{"formula": "Ir", "sg": "Fm-3m", "case": "free-standing 1.09 nm thick (110) film, 8 atomic layers, with 9.5 O atoms/nm² adsorbed in an ordered layer on the top face, 300 K, current along [1-10]", "xc": "PBEsol + non-self-consistent spin-orbit coupling on rescaled r²SCAN geometries", "remark": "not checked against measurements", "ballistic conductance per unit width [G₀/nm]": 18.4, "ballistic conductance per unit cross-sectional area [×10¹⁵ S/m²]": 1.32, "per-area ballistic conductance ratio (G/A)/(G/A)_bulk": 0.678, "ratio of electrical conductivity to that of the bulk for a common constant relaxation time": 0.392}
{"formula": "cubic RhAl", "sg": "Pm-3m, #221", "case": "freestanding 1.04-nm-thick (100)-oriented thin film, 7-atomic-layer slab, Al termination on both surfaces, 300 K, current ∥ [011]", "xc": "PBEsol + non-self-consistent spin-orbit coupling on rescaled r²SCAN geometries", "remark": "not checked against measurements; the relaxation wasn't fully converged; functionals differ widely on its moments; run without spin, though it may be magnetic", "width-normalised ballistic conductance for a chemical potential shift of -0.2 eV [G₀/nm]": 6.25, "width-normalised ballistic conductance for a chemical potential shift of -0.1 eV [G₀/nm]": 7.80, "width-normalised ballistic conductance for a chemical potential shift of +0.1 eV [G₀/nm]": 11.9, "width-normalised ballistic conductance for a chemical potential shift of +0.2 eV [G₀/nm]": 13.0}